r2SCAN gives TaRhNi4 [F-43m] a cell parameter a of 6.587 Å, a D_calc of 12.05 g/cm³, an average distance from each atom to its closest neighbor of 2.455 Å, a d_min(Ta–first shell) of 2.732 Å and a d_max from Ta to its first coordination shell of 2.852 Å. HSE06 predicts that ordered BaSrSi0.5Ge0.5 [P-4m2] (remark: doubtful) has a m_h* (harmonic average over directions) of 0.617 m_e. HSE06 predicts that Na2VS2F [C2/m] has a mean atomic volume of 16.5 A^3/atom. r2SCAN gives NbRuCoAl [F-43m] a cell parameter a of 6.070 Å, a D_calc of 8.314 g/cm³ and an average distance from each atom to its closest neighbor of 2.628 Å. r²SCAN+D3(BJ) predicts that ordered ZrSnS3.5Se0.5 [P3m1] has a CBM effective mass of 0.64 m_e. LDA predicts that BaFeRhO6 [P312] (at p = 1.5 GPa) has an electronic DOS in a window of about ±0.2 eV centered on the Fermi energy of 0.322 states/eV per atom, a spin polarization around the Fermi energy of 25.45 % and a largest single-site spin moment (m_max) of 1.636 μB. PET-OMAD-S (machine-learned potential) gives Sr3Mg3In2Ga [P-62m] (remark: without LO-TO splitting) a maximum zone-center phonon frequency (no LO-TO splitting) of 186 cm⁻¹. r²SCAN+rVV10 predicts that Si5H10N2Te2 [C2/c] (at p = 6 GPa) has a calculated E_g of 2.20 eV. PBEsol+DMFT gives Gd2CuO4 [I4/mmm] (under uniaxial strain of -2.4% in the [100] direction, other dimensions fixed) a max. long-lived d moment (PM state) of 0.213 μB, a maximum equal-time d-shell moment of 0.787 μB and a ratio of the quasiparticle effective mass to the band mass of 1.910. PBEsol gives Cu5Sn [R32] a mean atomic volume of 13.0 A^3/atom. vdW-DF2 gives Mn4Co8ZnIn3 [Pm-3m] an electronic DOS in a window of about ±0.4 eV centered on the Fermi energy of 0.924 states/eV per atom, a spin polarization around the Fermi energy of 35.02 % and a largest single-site spin moment (m_max) of 3.004 μB. HSE06 predicts that ordered Al0.8Ga0.2P [I-4] has a calculated E_g of 2.30 eV. LDA gives Ca4Zr3O10 [I4/mmm] a calculated E_g of 2.96 eV. EAM (force field) gives Mo2Cu3Ni3 [P-6m2] (under +3.6% shear between [0001] and [11-20]) (remark: doubtful: the cells may differ in a second way, such as a distortion that only some of them made, so their differences needn't come from the stated change) a strain-induced change in total energy of -6.319 meV/atom and a shear stress σ_s of -0.704 GPa. SCAN+rVV10 gives Sr6TeS4Se [C2/m] (at p = 2 GPa) a m_h* (harmonic average over directions) of 0.519 m_e. r2SCAN predicts that CoRhPtNi [Pmmm] has a magnetic moment of 1.11 μB/atom. MS-B86bl gives rhombohedral Lu6MoO12 [R-3] (remark: doubtful) a m_h* (harmonic average over directions) of 2.090 m_e. PBEsol predicts that Sr3Al2O6 [R-3c] has a CBM effective mass of 0.41 m_e. PBEsol gives NaBiTi2O6 [P4mm] (remark: doubtful) a CBM effective mass of 0.86 m_e. As measured, Ni3Ge (Pm-3m) has a C11 of 263 GPa (L12) and a C12 of 143 GPa (L12). rVV10 gives L12 Ni3Ge an electronic DOS in a window of about ±0.2 eV centered on the Fermi energy of 0.641 states/eV per atom, a Fermi-surface average of v_F of 1.381 10⁵ m/s, a Hill-averaged shear modulus G_H of 82.11 GPa, an E_Hill of 214.1 GPa, a C11 of 262.9 GPa and a C12 of 141.7 GPa. SG4 predicts that antiperovskite Sr3GeO [Pnma] has a reflectance (589 nm) of 45.31 %, a 589 nm refractive index of 3.645, an extinction coefficient at 589 nm of 2.255, a 193 nm refractive index of 1.087 and an extinction coefficient at 193 nm of 1.328. r2SCAN gives tetragonal CsPbBr3 (under uniaxial strain of -3% in the [001] direction, other dimensions fixed) a calculated E_g of 2.19 eV. DD-RSH-CAM gives Al5Sb3Te3 [Pmm2] (+1.5% biaxial strain in the (001) plane, other dimensions held) a calculated minimum direct band gap of 1.508 eV. PBEsol+SOC predicts that SrFeSn3 [I4mm] has a magnetic moment of 0.30 μB/atom.